CuHg2GaS4 (I-4) by PET-OMAD-S (machine-learned potential) -> elastic tensor component C$_{44}$ 32.02 GPa, Γ-point frequency of the computational cell's topmost phonon branch 332.9 cm-1, ν$_{H}$ 0.357, aggregate compressional wave velocity V$_{P}$ 3.922 km/s, speed of sound (shear waves, polycrystal) 1.849 km/s, θ$_{D}$ from the mean sound velocity 222.9 K
Ti$_{2}$Cu$_{3}$Ga (R$\bar{3}$m) by PET-OMat-S (machine-learned potential) -> elastic tensor component C$_{44}$ 53.00 GPa, ν$_{H}$ 0.292, aggregate compressional wave velocity V$_{P}$ 5.285 km/s, speed of sound (shear waves, polycrystal) 2.862 km/s, θ$_{D}$ from the mean sound velocity 393.3 K
MgPbSnSe$_{3}$ (P3m1) by PET-MAD-S 1.6 (machine-learned potential) -> elastic tensor component C$_{44}$ 36.84 GPa, ν$_{H}$ 0.284, aggregate compressional wave velocity V$_{P}$ 3.767 km/s, speed of sound (shear waves, polycrystal) 2.068 km/s, θ$_{D}$ from the mean sound velocity 232.2 K
ordered HfIn$_{0.5}$Ga$_{0.5}$ (P4/mmm) by PET-OMat-S (machine-learned potential) -> elastic tensor component C$_{44}$ 70.99 GPa, ν$_{H}$ 0.289, aggregate compressional wave velocity V$_{P}$ 3.879 km/s, speed of sound (shear waves, polycrystal) 2.113 km/s, θ$_{D}$ from the mean sound velocity 258.4 K
Zn$_{3}$Se$_{2}$Te (P3m1) by Stillinger-Weber (force field) -> elastic tensor component C$_{44}$ 25.52 GPa, ν$_{H}$ 0.316, aggregate compressional wave velocity V$_{P}$ 4.731 km/s, speed of sound (shear waves, polycrystal) 2.452 km/s, θ$_{D}$ from the mean sound velocity 280.4 K
TiCu$_{4}$Al$_{3}$ (P4/mmm) by PET-OMat-S (machine-learned potential) -> elastic tensor component C$_{44}$ 86.56 GPa, ν$_{H}$ 0.314, aggregate compressional wave velocity V$_{P}$ 5.771 km/s, speed of sound (shear waves, polycrystal) 3.006 km/s, θ$_{D}$ from the mean sound velocity 420.5 K
ordered In$_{0.6}$Al$_{0.4}$N (I$\bar{4}$m2) by PET-OMAD-S (machine-learned potential) -> elastic tensor component C$_{44}$ 88.11 GPa, ν$_{H}$ 0.311, Vickers hardness (empirical model) 10.16 GPa, aggregate compressional wave velocity V$_{P}$ 6.484 km/s, speed of sound (shear waves, polycrystal) 3.394 km/s, θ$_{D}$ from the mean sound velocity 476.9 K
BeCd$_{2}$Zn$_{5}$Te$_{8}$ (R3m) by MACE-MPA-0 (machine-learned potential) -> elastic tensor component C$_{44}$ 15.17 GPa, ν$_{H}$ 0.320, aggregate compressional wave velocity V$_{P}$ 3.572 km/s, speed of sound (shear waves, polycrystal) 1.837 km/s, θ$_{D}$ from the mean sound velocity 195.9 K
AlIn$_{6}$GaN$_{8}$ (P3m1) by PBEsol -> elastic tensor component C$_{44}$ 51.79 GPa, ν$_{H}$ 0.318, Vickers hardness (empirical model) 9.092 GPa, aggregate compressional wave velocity V$_{P}$ 5.894 km/s, speed of sound (shear waves, polycrystal) 3.042 km/s, θ$_{D}$ from the mean sound velocity 417.6 K
MgZrIrIn (F-43m) by LDA -> elastic tensor component C$_{44}$ 102.5 GPa, ν$_{H}$ 0.339, aggregate compressional wave velocity V$_{P}$ 4.698 km/s, speed of sound (shear waves, polycrystal) 2.318 km/s, θ$_{D}$ from the mean sound velocity 299.9 K
TaRh$_{2}$Al$_{3}$ (P4/mmm) by PET-MAD-S 1.6 (machine-learned potential) -> elastic tensor component C$_{44}$ 124.2 GPa, ν$_{H}$ 0.252, aggregate compressional wave velocity V$_{P}$ 5.801 km/s, speed of sound (shear waves, polycrystal) 3.342 km/s, θ$_{D}$ from the mean sound velocity 454.8 K
Zn$_{6}$S$_{4}$SeTe (P3m1) by Stillinger-Weber (force field) -> elastic tensor component C$_{44}$ 28.04 GPa, ν$_{H}$ 0.341, aggregate compressional wave velocity V$_{P}$ 5.665 km/s, speed of sound (shear waves, polycrystal) 2.780 km/s, θ$_{D}$ from the mean sound velocity 331.6 K